DFT results

Task: estimate the DFT-r2SCAN result for W (space group Im-3m) (in shear on (110) along [001], other stresses relaxed).
Answer: d(W–W) (most elongated W–W bond, shear strain γ = 0%) 2.743 Å, d(W–W) (most elongated W–W bond, shear strain γ = 1.4%) 2.761 Å, d(W–W) (most elongated W–W bond, shear strain γ = 3.5%) 2.791 Å, d(W–W) (most elongated W–W bond, shear strain γ = 7%) 2.846 Å, d(W–W) (most elongated W–W bond, shear strain γ = 10.5%) 2.907 Å and d(W–W) (most elongated W–W bond, shear strain γ = 14%) 2.972 Å